First-principles data

DFT-HSE06 run on YCoGe2 (Cmcm), (001) surface, 8.2 Å film (remark: doubtful: it includes the strain energy of another functional's geometry) finished: surface energy = 1.29 J/m2
r2SCAN+SOC run on (101̄0)-oriented Ca₂Ag surface (P6̄2m), 14.1 Å thick film (remark: doubtful: it includes the strain energy of another functional's geometry) finished: surface energy = 0.57 J/m2
r2SCAN+D3(BJ)-ATM run on (001)-oriented KAuS₃ surface (C2/c), 6.9 Å thick film finished: surface energy = 0.19 J/m2
DFT-PBEsol run on (0001)-oriented VW₈Mo₄ surface (R3̄m), 11.7 Å thick film finished: surface energy = 3.60 J/m2
DFT-HSE06 run on (010)-oriented ordered ScSe₀.₈S₀.₂ surface (Immm), 5.3 Å thick film (remark: doubtful: it includes the strain energy of another functional's geometry) finished: surface energy = 0.30 J/m2
DFT-PBEsol run on (100)-oriented Zn₆S₅Se surface (C2), 17.2 Å thick film finished: surface energy = 0.53 J/m2
DFT-PBEsol run on (100)-oriented NiZrP₂ surface (P4/nmm), 7.2 Å thick film finished: surface energy = 1.84 J/m2
BLYP run on (0001)-oriented WCuAl surface (P3₁12), 10.6 Å thick film (remark: doubtful: it includes the strain energy of another functional's geometry) finished: surface energy = 0.91 J/m2